DFT results

SiF4 adsorbed on bare C54-TiSi2(001), coverage 0.64 per nm², intact | rev-vdW-DF2 (remark: not checked against measurements; the thin slab distorts; the surface is metastable, as it has a lower form; a bond of the surface opens) | adsorbate binding energy Eb (more negative = stronger binding): -1.26 eV
gas-phase reaction SiCl2(OH)2⁻ → SiCl(OH)2⁻ + Cl | ωB97M-V//ωB97X-D3(BJ) (remark: not checked against measurements) | dissociation energy at 0 K: 2.93 eV
Rb + Ag system (two neutral atoms in free space), putative electronic ground state | scalar-relativistic r2SCAN | highest occupied orbital eigenvalue εH at 1.3 Å: -3.29 eV | highest occupied orbital eigenvalue εH at 1.4 Å: -3.27 eV | highest occupied orbital eigenvalue εH at 1.5 Å: -3.27 eV | highest occupied orbital eigenvalue εH at 1.6 Å: -3.30 eV | highest occupied orbital eigenvalue εH at 1.8 Å: -3.38 eV | highest occupied orbital eigenvalue εH at 2 Å: -3.46 eV
cleavage of the Si–O bond by aqueous H2F3⁻ in the Si(OSiH3)2(OH)-OSiH3 cluster model of SiO2, microsolvated by 3 extra waters, 1 mol/L etchant, associative route | ωB97M-V/SMD//B3LYP-D4 (remark: this method missed its lab check) | E_elec(PC) rel. to isolated reactants: -58.2 kJ mol⁻¹
sapphire (Al2O3), Zr replacing Al, charge -1, spin 1, about C3 symmetry, nucleus: Al with 6 O at 1.84 to 1.97 Å, 4.76 Å from the atom with the most spin, mean of 3 alike | HSE06 (remark: the isotropic part lacks core polarization) | isotropic hyperfine parameter a for ²⁷Al: 2.81 MHz | ²⁷Al anisotropic hyperfine constant b (A∥ = a + 2b): 0.25 MHz
amorphous SiO2 with 4.1 OH/nm², MoOCl4 adsorbed on a full inhibitor layer of bis(dimethylamino)dimethylsilane (bound by SiMe2(NMe2)2 + H* → SiC4H12N* + C2H7N; 2.1 per nm²), less one molecule per cell,, 1.45 nm² supercell, gas pressure 10 Pa | transition-state theory on HSE06-D3(BJ)//r2SCAN+rVV10 (remark: not checked against measurements; its electronic state is in doubt; one patch of a glass that a learned potential made; the adsorbed precursor is ionized, so this holds only at about one per cell; the reference layer relaxed to a lower form; the slab has a lower form; with estimated vibrations) | log10 of the equilibrium fractional coverage of the molecular (non-dissociated) precursor state at 400 °C, ignoring its reactions: -7.2
amorphous SiO2 on an amorphous InGaZnO4 substrate, Si atom (bonded to 4 O at 1.58 to 1.76 Å; 3.0 Å from the defect's centre; 5.4 Å into the amorphous SiO2 from the interface) at an O vacancy (charge +2; 3.0 Å into the amorphous SiO2 from the interface) in a stack | r2SCAN ΔSCF on HSE06 geometries (remark: atoms' shifts narrowly missed their lab check; one small model of the interface; includes a wider rearrangement of the stack; atoms move off their sites; the frozen core made Si's shifts 12% too large in test molecules; not converged with the cell's size) | ΔBE (Si 2p, same atom, with defect minus without): 1.57 eV
the gas-phase dissociative ionization e⁻ + SiH2(NH2) → SiH(NH2)⁺ + H + 2 e⁻ | r2SCAN-D4//ωB97X-D3(BJ) (remark: not checked against measurements) | minimum energy thermochemically required for the reaction at 0 K: 10.63 eV
β-Si3N4(0001) with 6.0 NH2 and 6.0 NH per nm², reaction N-H* + SiH2Cl2 → N-SiHCl2* + H2 (first ligand exchange), 1.50 nm² cell | rev-vdW-DF2//r2SCAN+rVV10 (remark: not checked against measurements) | adsorption energy E_ads of the reactant (negative = exothermic): -0.50 eV
diamond cubic Si (space group Fd-3m), Mo on Si's site, net spin 2 μB at charge 0 and 1 μB at charge -1 | HISS (remark: one charge would lose its carrier to a band) | ΔQ (0/-1): 0.64 amu^½ Å | largest single-atom relaxation between charge states 0 and -1: 0.04 Å
hydroxylated m-HfO2(-111) with terminal and bridging OH coverages of 2.3 and 2.3 nm⁻², N atom (bonded to 2 H and N; accepting an H bond from O, donating an H bond to O) of intact adsorbed N2H4, coverage 0.76 × 10¹⁴ cm⁻² | PBEsol ΔSCF on r2SCAN+rVV10 geometries (remark: its lab check passed, but had no case like this) | N 1s core-electron binding energy (CEBE) from the adsorbate-free substrate's vacuum level on a scale anchored to one measured line: 405.57 eV
a-InGaZnO4, H atom (neighbours Zn at 1.71 Å (which has 3 O), Zn at 2.00 Å (5 O); nearest O at 2.22 and 2.42 Å) with the most spin in its sphere at interstitial H (charge 0; as H on metal; nearest metals Zn at 1.7 Å, Zn at 2.0 Å, Ga at 2.7 Å, Zn at 2.9 Å and In at 3.2 Å) | HSE06 on r2SCAN geometries (remark: a learned potential made the glass; this form is never the stable one in HSE06) | s contribution to the local spin moment in the PAW sphere: 0.255 electrons
F-43m phase of InP with Ge-for-In substitution at 6.25% of the In positions (doping level 1.2×10²¹ cm⁻³), neutral dopant repeated periodically, cell clamped at the dopant-free r2SCAN+rVV10 lattice, SO coupling ignored | HSE06 on r2SCAN geometries (remark: not checked against measurements; its carriers are neither clearly free nor bound) | VBM shift upon doping, with host-core alignment: -0.058 eV | spectral weight retained by the valence band edge: 98 % | fraction of the valence band edge state on germanium: 0.7 % | difference in valence band edge energy between spin channels (minority minus majority): 0.020 eV
gas-phase dissociative ionization e⁻ + PH2(OtBu) → PH(OtBu)⁺ + H + 2 e⁻ | CCSD(T)//ωB97X-D3(BJ) (remark: not checked against measurements) | minimum energy thermochemically required for the reaction at 0 K: 10.60 eV
polar orthorhombic (Pca21) Hf0.5Zr0.5O2 with Ca on 3.12% of the cation sites and compensating vacancies on 1.56% of the O sites, (001) film at -3% biaxial strain, one quasi-random Zr16Hf15CaO63 cell, single domain, axis 1 the long one and 3 along the polarization as counted from fluorite | r²SCAN (remark: not checked against measurements) | e31: -0.31 C/m² | e32: -1.83 C/m² | e15: 0.07 C/m² | e24: 0.84 C/m²
rhombohedral Sb2Te3 (space group R-3m), P replacing Sb | HSE06 | distance between P and its nearest neighbor Te in the 0 charge state: 2.55 Å | displacement of P from the lattice site in charge state 0: 0.40 Å
gas-phase reaction BH2F → BF + H2 | r2SCAN+rVV10//PBE0-D3(BJ) (remark: not checked against measurements) | enthalpy of reaction at 298 K: 222.6 kJ mol⁻¹
GaAs (space group F-43m), coherent twin boundary on (111), a rotation twin, under 3% compressive strain along the plane's normal, counting the work against that constant stress | r²SCAN | dilatation normal to the fault plane: 0.023 Å | electron potential-energy step across the fault, towards the cation face: 0.000 eV
Si–O bond breaking mediated by two HF in the SiO2 model compound SiF3-OSiH3 in water, with 3 extra water molecules treated explicitly, 1 mol L⁻¹ preassembled etchant, via an associative pathway | ωB97M-V/C-PCM//B3LYP-D4 (remark: this method missed its lab check; the change with temperature is unreliable) | log10 of the per-bond transition state theory rate in s⁻¹ at 80 °C with 1 M preformed etchant complex: 3.6
slab model of the monoclinic Hf0.5Zr0.5O2 (-111) surface (P21/c, free-standing, 5 cation layers), clean slab, biaxial strain ε = -3%, Hf planes alternating with Zr planes | r2SCAN+rVV10 (remark: not checked against measurements) | normal stress along the film's 6.52 Å in-plane cell edge for bulk material under identical strain (compression negative): -13.83 GPa | in-plane stress perpendicular to the 6.52 Å cell edge in the bulk crystal at the same strain (tensile positive): -15.81 GPa | magnitude of the in-plane shear stress along the 6.52 Å cell edge in the bulk crystal at the same strain: 1.90 GPa | surface stress along the 6.52 Å cell edge (tensile positive): 3.80 N/m | surface stress f⊥ (perpendicular to the 6.52 Å cell edge, positive for tension): 2.93 N/m | magnitude of the shear component of the surface stress along the 6.52 Å axis: 0.05 N/m
LaF3(0001), reaction La* + 3 F* + 3 CH4(g) → La vacancy + La(CH3)3(g) + 3 HF(g) at a top La atom (originally bonded to 9 F), 1.33 nm² cell | rev-vdW-DF2//r2SCAN+rVV10 (remark: r2SCAN+rVV10 missed its lab check on which materials etch) | ΔE_overall per atom removed: 13.77 eV
bare TiN(100), reaction MoO2Cl2 → MoO2Cl2* (between the inhibitors) at a full inhibitor layer of butyltrihydroxysilane (bound by Si(nBu)(OH)3 → SiC4H11O3* + ½ H2; 5.6 per nm²), less one molecule per cell,, 1.78 nm² cell, gas at 10 Pa | transition-state theory on rev-vdW-DF2//r2SCAN+rVV10 (remark: not checked against measurements; from a constrained structure, not a true saddle; the top may be a constrained point on the way into the layer; with estimated vibrations) | log10[k(400 °C)/s⁻¹] for the adsorbed precursor state reacting: 8.8
Si substituting for Al at the coincidence interface of Al3Sc(111) with Ti-terminated TiN(111), substituting for Al 1.1 Å from the interface plane, one solute atom per 0.87 nm², matched at 1:4 surface cells, rotated by 0°, TiN strained by -3.4% and -3.4% | r²SCAN (remark: not checked against measurements; an idealized interface, with no sites tried inside the TiN) | energy change on moving the solute from a substitutional site in bulk Al3Sc to the segregation site: -0.37 eV
the (211) twin boundary in rutile TiO2 | PBEsol (remark: from thin grains and few k-points, so it can be tenths of an eV off; may depend on the cell's size) | E_HOMO − E_VBM,bulk: -0.06 eV | lowest unoccupied level relative to the bulk CBM: 0.09 eV
the reactant complex of the gas-phase oxidative addition Ir(acac)(CO) + SiH2Cl2 → IrH(SiHCl2)(acac)(CO), singlet; acac: acetylacetonate | ωB97X-D3(BJ) | r_Si–H (bond cleaved in the reaction): 1.46 Å | Si–H Mayer BO (bond cleaved in the reaction): 0.95 | separation of the iridium and silicon atoms between which the reaction forms a bond: 3.49 Å | MBO of the Ir–Si bond that forms in the reaction: 0.02 | separation of the iridium and hydrogen atoms between which the reaction forms a bond: 3.34 Å | MBO of the Ir–H bond that forms in the reaction: 0.00
hcp Ru, substitutional Ga | RPBE (remark: the same calculation in PBEsol missed its lab check) | Ω_rel: 1.2 Å^3 | strain derivative of the formation energy under tensile biaxial strain in the (001) plane: -3 meV/% | dE_f/dε (uniaxial stress ∥ [100], tensile ε > 0): -1 meV/%
interstitial F in a stack of orthorhombic Hf0.5Zr0.5O2 between TiN(111) electrodes with 5.6 more O per nm², 2.1 Å from the electrode's outer plane at interface 2, 6.3×10¹³ per cm² | LAK (remark: one site in one model; not checked against measurements) | E_f(EF,electrode) relative to molecular F2: -4.06 eV
reaction Nb(NH2)4(g) + e⁻ → Nb(NH2)3(g) + NH2⁻(g) | ωB97M-V//ωB97X-D3(BJ) (remark: not checked against measurements) | minimum energy thermochemically required for the reaction at 0 K: 3.30 eV
SnO2 (space group P42/mnm) with 2.08% of the Sn atoms replaced by Nb (5.7×10²⁰ cm⁻³), periodic array of neutral dopants, at the undoped r2SCAN lattice, site symmetry mmm | r²SCAN (remark: not checked against measurements) | average bond length around Nb: 1.999 Å | shortest Nb nearest-neighbor distance: 1.996 Å | longest bond length around Nb: 2.005 Å | off-centre displacement of niobium: 0.00 Å | mean undoped-host bond length at the substitution site: 2.064 Å
gas-phase dissociation Hguan → guan + H, parent molecule: N,N'-diisopropyl-N'',N''-dimethylguanidine, guan: the neutral radical of the N,N'-diisopropyl-2-dimethylamidoguanidinato ligand | ωB97M-V//ωB97X-D3(BJ) (remark: not checked against measurements) | bond dissociation energy D_0: 4.13 eV
amorphous indium-gallium oxide (1:2 In:Ga), O atom (bonded to 2 In and 1 Ga; to 3 In and 1 Ga without the defect; 2.10 Å from the defect) at interstitial H (charge -1; as a hydroxyl; nearest metals Ga at 2.4 Å, In at 2.5 Å, In at 2.8 Å, Ga at 2.9 Å and Ga at 3.0 Å) | r²SCAN (remark: not checked against measurements; a learned potential made the glass; it may ionize in a larger cell; metals trap two of the electrons, and in HSE06 such forms are almost never as stable as charge +1; without the cell's charged background, about 0.2 eV higher per unit of positive charge; with the core hole its sign may differ) | initial-state O 1s binding energy relative to the average for oxygen in the defect-free film: -0.62 eV | initial-state O 1s core-level binding energy shift relative to the same atom in the defect-free structure: -0.71 eV
Al1 Ru1 (space group Pm-3m), [1-11] step on the (110) surface, average over 10-fold coordinated Al atoms (neighbors within 3.09 Å) on the stepped (6 5 -1) surface with 13.4 Å wide terraces and unreconstructed single-layer steps | PBEsol | displacement u⊥ from the bulk lattice site (normal to the vicinal plane, positive outwards): -0.01 Å | average bond length change relative to bulk: -0.2 %